Calculations on a Si$_\text{V}$ center in zircon dysprosium vanadate with the study of a defect in HSE06 (with r2SCAN's lattice and size correction) (remark: 4f levels left out) yield a HSE06 acceptor ionisation energy of the defect, measured from the top of the valence band of 0.94 eV and a deepest defect level from the nearest band edge (HSE06) of 0.94 eV.